Ga substituting for B in Ti2TaB6 (P6/mmm) (1 in 18) was studied in BEEF-vdW (remark: doubtful: it includes the strain energy of another functional's geometry), where its substitutional energy equals 4.08 eV. The (0001) facet of Zr3In (No. 194) (10.3 Å slab) was studied in HSEsol, where its electronic DOS in a window of about ±0.2 eV centered on the Fermi energy equals 1.163 states/eV per atom. Within r2SCAN, Ge3Si (No. 148) is found to have a unit cell dimension a of 9.711 Å and a c of 5.979 Å. S_N (site 2 of 2) in Ta2WCN2 (No. 1) (1/12 substitution) was studied in PBEsol (remark: doubtful: it relaxed to a cell whose proportions differ from the given one's by over 8%), where its electronic DOS in a window of about ±0.4 eV centered on the Fermi energy equals 0.205 states/eV per atom. Within PBEsol, neutral V_Cr (site 1 of 2) in Cr2TiZr2N5 (No. 160) (periodic cell with 40 atoms) (remark: not the ground state) is found to have a mean radial shift ⟨Δr⟩ of the defect's first neighbours (negative if inward) of 0.087 Å and a largest displacement of a host atom of 0.112 Å. The (100) surface of Nb5W2 (I4/mmm) (6.4 Å film) was studied in HISS, where its electronic DOS in a window of about ±0.2 eV centered on the Fermi energy equals 0.864 states/eV per atom. Within HSE06, Pd_Au in Ca2AuAg (No. 225) (1/8 substitution) is found to have an electronic DOS in a window of about ±0.4 eV centered on the Fermi energy of 0.539 states/eV per atom. Al_Cu in tetragonal spinel GeCu2O4 (1/8 substitution) was studied in revPBE0 (remark: doubtful: the cell isn't fully relaxed), where its theoretical largest energy gap near the Fermi level equals 2.499 eV, its theoretical HOMO-LUMO gap equals 0.000 eV, its cell spin magnetic moment equals 0.250 μ_B and its largest local spin magnetic moment μ_spin equals 0.773 μ_B. Neutral V_Cd in CdZn3S2Te2 (No. 156) (32-atom supercell, elemental reference states) was studied in r2SCAN (remark: doubtful), where its E_f equals 3.31 eV. The (110) surface of ZrRuFeSn (F-43m) (11.1 Å film) was studied in r2SCAN+rVV10, where its electronic DOS in a window of about ±0.2 eV centered on the Fermi energy equals 0.589 states/eV per atom, its spin polarization ratio near the Fermi energy equals 14.13 % and its largest local spin magnetic moment μ_spin equals 2.662 μ_B. Within HSE06+D3(BJ), Er substituting for In in InSiTe3 (P-31m) (1 in 6) is found to have a theoretical largest energy gap near the Fermi level of 0.847 eV, a theoretical HOMO-LUMO gap of 0.847 eV, a cell spin magnetic moment of 3 μ_B and a largest local spin magnetic moment μ_spin of 3.007 μ_B. A neutral Sn vacancy (next to 3 Mg and 6 Yb) in YbMgSn (P31m) (27-atom cell, from the pure elements) was studied in PET-OMat-S (machine-learned potential), where its E_f equals 2.48 eV. Within PBEsol, Ca2Pd2Cu (No. 43) is found to have an electronic DOS in a window of about ±0.2 eV centered on the Fermi energy of 0.379 states/eV per atom, an isotropic shear modulus μ (Hill approximation) of 25.87 GPa, an E_VRH of 68.59 GPa, a Voigt-Reuss-Hill Poisson ratio ν_VRH of 0.326, a longitudinal sound velocity v_l (polycrystalline) of 4.122 km s⁻¹ and an isotropic aggregate V_S of 2.096 km s⁻¹. Within HSE06, La substituting for Zr (site 1 of 2) in BaSr3Zr4O12 (Pm) (1 in 8) is found to have a theoretical largest energy gap near the Fermi level of 4.465 eV, a theoretical HOMO-LUMO gap of 0.000 eV, a cell spin magnetic moment of 1 μ_B and a largest local spin magnetic moment μ_spin of 0.234 μ_B. Within r2SCAN+SOC, Cd substituting for Cu in Cu (Fm-3m) (1 in 27) (remark: doubtful) is found to have an electronic DOS in a window of about ±0.4 eV centered on the Fermi energy of 0.262 states/eV per atom. Neutral Ca_i in Sr2Ca2Zn3 (No. 166) (periodic cell with 28 atoms) was studied in PBEsol, where its electronic DOS in a window of about ±0.4 eV centered on the Fermi energy equals 0.803 states/eV per atom. The (110) facet of NbWMo2 (No. 216) (4.5 Å slab) was studied in MS-PBEl, where its electronic DOS in a window of about ±0.2 eV centered on the Fermi energy equals 1.015 states/eV per atom. Within MACE-MPA-0 (machine-learned potential), Mg3Au2Ag2 (No. 166) is found to have a cell volume per atom of 18.3 Å³/atom. Within MACE-MPA-0 (machine-learned potential), a neutral As vacancy (site 3 of 4) in As8Te3 (C2/m) (33-atom cell, Te-rich) (remark: doubtful: it includes the strain energy of another functional's geometry) is found to have an E_f of -0.33 eV. A free-standing 2D crystal of TaGaOCl4 (No. 5) (thickness 1 layer) was studied in r2SCAN+rVV10, where its average electron effective mass equals 0.78 m_e. Within LAK, BaSrW2O8 (No. 119) is found to have a theoretical largest energy gap near the Fermi level of 5.104 eV and a theoretical HOMO-LUMO gap of 5.104 eV. Neutral V_Pd (site 6 of 7) in Pd14ZnAs (No. 38) (32-atom supercell, elemental reference states) was studied in optB88-vdW (remark: doubtful: it includes the strain energy of another functional's geometry), where its E_f equals 0.66 eV. Within PBEsol, a neutral Zn-on-Mg antisite in MgAg5Zn2 (I4/mcm) (32-atom cell) is found to have an electronic DOS in a window of about ±0.4 eV centered on the Fermi energy of 0.262 states/eV per atom. Within r2SCAN, Y9ZrIn6 (No. 2) (closely spaced dopants) is found to have an electronic DOS in a window of about ±0.4 eV centered on the Fermi energy of 0.754 states/eV per atom and an E(pair) − E(isolated defects) of -0.408 eV. Within SCAN+rVV10, neutral V_Hf (next to 6 Hf, 4 Ir and 4 Zn) in Hf4IrZn3 (No. 47) (periodic cell with 32 atoms) is found to have an electronic DOS in a window of about ±0.4 eV centered on the Fermi energy of 0.503 states/eV per atom. Within r2SCAN, neutral V_Zn in a sheet of MgZnBi (periodic cell with 24 atoms) is found to have a thickness d from the bottommost to the topmost atom of 4.672 Å and a largest displacement of a host atom of 0.367 Å. Pb_Bi in SrBi2S4 (No. 166) (1/8 substitution) was studied in LDA (remark: doubtful: the moment doesn't fit the electron count, so bands are partly filled on this k-mesh), where its cell spin magnetic moment equals 0.507 μ_B and its largest local spin magnetic moment μ_spin equals 0.079 μ_B. The (101) facet of Co2PdNi2 (No. 139) (10.0 Å slab) was studied in PBEsol, where its mean nearest-neighbour distance equals 2.398 Å, its vertical distance between the film's topmost and bottommost nuclei equals 9.107 Å and its minimum atomic pair distance r_min equals 2.306 Å. Within HSE06, NiCuSn6 (No. 148) is found to have an electronic DOS in a window of about ±0.4 eV centered on the Fermi energy of 0.368 states/eV per atom. Within r2SCAN, Ni_Pd in Rh2PdAl3 (No. 123) (1/4 substitution) is found to have a substitutional energy of 0.56 eV. The (101) facet of MnCo5 (No. 123) (11.9 Å slab) was studied in r2SCAN, where its electronic DOS in a window of about ±0.2 eV centered on the Fermi energy equals 0.805 states/eV per atom, its spin polarization ratio near the Fermi energy equals -59.09 % and its largest local spin magnetic moment μ_spin equals 3.470 μ_B. Within PET-MAD-S 1.6 (machine-learned potential), the (11-20) facet of TaWC2 (No. 187) (4.4 Å slab) is found to have a γ_surf of 3.48 J/m^2.